Simulation summary

According to one-shot HSE06 on r2SCAN+rVV10 orbitals and geometries, a slab model of the monoclinic Hf0.5Zr0.5O2 (001) surface (P21/c, free-standing, 6 cation layers) (Hf and Zr in alternate planes, with 1 × (3 O replaced by 2 N) on each face per 27 Å² cell) (remark: not checked against measurements; the k-mesh can miss a band edge) has an electron affinity (from the bulk band edge, face with the higher vacuum level) of 3.25 eV and an electron affinity (from the bulk band edge, face with the lower vacuum level) of 3.18 eV.

According to r2SCAN+rVV10, the 8-cation-layer free-standing (100) slab of α-PbO2-structured GeO2 (Pbcn) (indexed on a 4.3 × 5.3 × 4.8 Å cell, bare) (remark: not checked against measurements; the k-mesh can miss a band edge) has an electron affinity (from the bulk band edge, mean of both faces) of 6.47 eV.

According to HSE06 on r2SCAN+rVV10 geometries, a free-standing (010) film of 6 cation layers cut from polar orthorhombic (Pca21) HfO2 (polar axis c, with 1 NH3 taken up on each face per 26 Å² cell) (remark: not checked against measurements; sensitive to the arrangement of H; the k-mesh can miss a band edge) has an electron affinity (from the bulk band edge, mean of both faces) of 0.33 eV.

At the r2SCAN+rVV10 level, a slab model of the monoclinic ZrO2 (011) surface (P21/c, free-standing, 8 cation layers) (with 3 HF taken up on each face per 38 Å² cell) (remark: not checked against measurements; sensitive to the arrangement of H; the k-mesh can miss a band edge) shows an electron affinity (from the bulk band edge, mean of both faces) of 3.70 eV.

At the HSE06 on r2SCAN+rVV10 geometries level, a free-standing (0001) film of 3 cation layers cut from wurtzite (P63mc) ZnO (2×2 cell, with 2 × (OH⁻ added on the positive face and H⁺ added on the negative face) per 36 Å² cell) (remark: not checked against measurements; sensitive to the arrangement of H; the k-mesh can miss a band edge) shows an electron affinity (from the bulk band edge, polarization's positive face) of 2.39 eV and an electron affinity (from the bulk band edge, polarization's negative face) of 3.34 eV.

At the r2SCAN+rVV10 level, the 4-cation-layer free-standing (100) slab of α-PbO2-structured SnO2 (Pbcn) (indexed on a 4.7 × 5.7 × 5.2 Å cell, bare) (remark: not checked against measurements; the k-mesh can miss a band edge) shows an electron affinity (from the bulk band edge, mean of both faces) of 6.85 eV.

At the one-shot HSE06 on r2SCAN+rVV10 orbitals and geometries level, a β-Ga2O3(001) slab in vacuum (6 cation layers, bulk space group C2/m) (indexed on a 12.2 × 3.0 × 5.8 Å cell, 2×1 cell, with 1 × (O replaced by 2 F) on each face per 37 Å² cell) (remark: not checked against measurements; the k-mesh can miss a band edge) shows an electron affinity (from the bulk band edge, mean of both faces) of 5.31 eV.

At the r2SCAN+rVV10 level, a free-standing (0001) film of 10 cation layers cut from layered hexagonal (P63/mmc) GaN (indexed on a 3.3 × 3.3 × 4.7 Å cell, bare) (remark: not checked against measurements; the k-mesh can miss a band edge) shows an electron affinity (from the bulk band edge, mean of both faces) of 3.16 eV.

At the one-shot HSE06 on r2SCAN+rVV10 orbitals and geometries level, a free-standing (110) film of 10 cation layers cut from zinc blende (F-43m) AlN (indexed on a 4.4 × 4.4 × 4.4 Å cell, 2×2 cell, with 3 H2O taken up on each face per 54 Å² cell) (remark: not checked against measurements; sensitive to the arrangement of H; the k-mesh can miss a band edge) shows an electron affinity (from the bulk band edge, mean of both faces) of 2.60 eV.

At the one-shot HSE06 on r2SCAN+rVV10 orbitals and geometries level, I41/amd TiO2 (anatase) as a freestanding (001) slab 4 cation layers thick (bare) (remark: not checked against measurements; one-shot gaps come out too wide in this compound; the k-mesh can miss a band edge) shows an electron affinity (mean of both faces) of 3.58 eV and a calculated band gap (counting any surface states) of 3.9 eV.